Calculations on ordered Sn0.5Ge0.5SSe in Pm with r²SCAN+rVV10 (remark: doubtful: it includes the strain energy of another functional's geometry) yield a formation energy of -0.35 eV per atom.
Calculations on the (11-20) surface of Mg4GaBi in R-3m (9.3 Å film) with PBEsol (remark: doubtful) yield a density of states within about 0.2 eV of the Fermi level of 0.112 states/eV per atom.
With PBE0@PBE, we obtain for the (110) surface of Mg2SO in P4/mmm (19.4 Å film) an ionization energy of 6.97 eV.
Calculations on a TaVO5(0 1 0) slab in P21/m (9.4 Å thick layer) with PBE yield a mean distance to the nearest neighbour of 1.780 Å, a distance between the film's outermost nuclei of 8.544 Å and a shortest distance between two atoms of 1.591 Å.
Calculations on N on the O site (NO) (site 6 of 6) in ordered W0.75Mo0.25O3 in P4 (8.33% N doping) with PBEsol yield a lattice constant a of 5.280 Å, a lattice constant c of 7.896 Å, a mean distance from the doped site to its nearest neighbour of 1.810 Å and a change in volume per atom of 1.748 %.
With r²SCAN+D3(BJ), we obtain for a two-dimensional crystal of ordered W0.5Mo0.5SeTe in Pmn21 (number of layers: 2) a cleavage energy of 0.47 J/m².
With PBEsol, we obtain for a neutral missing Si atom (VSi) in stishovite (silicon(IV) oxide) in P42/mnm (48-atom supercell) (remark: doubtful: the moment doesn't fit the electron count, so bands are partly filled on this k-mesh) a net spin moment of the cell of 2.919 μB and a largest spin moment on one atom of 0.321 μB.
Calculations on ordered Sn0.125Si0.875 in R3m (+1% biaxial strain in the (0001) plane) with PBE yield a computed gap between filled and empty levels of 0.073 eV.